Computed values

| formula | system | functional | remark | nuclear quadrupole coupling constant C_Q of ¹⁷O [MHz] | asymmetry parameter η of the electric field gradient tensor |
|---|---|---|---|---|---|
| a-InGaZnO<sub>4</sub> at a low density of 4.75 g/cm³ | O atom (bonded to 2 Ga and 1 Zn; 3.45 Å from the defect) at an O vacancy holding two H (charge +2; as one H on metal and a hydroxyl; the missing O was bonded to 1 Ga and 2 Zn; nearest metals Ga at 1.8 Å, Zn at 2.5 Å, Zn at 2.8 Å, In at 3.1 Å and Ga at 3.7 Å) | r2SCAN | such values missed their lab check; a learned potential made the glass | 5.21 | 0.53 |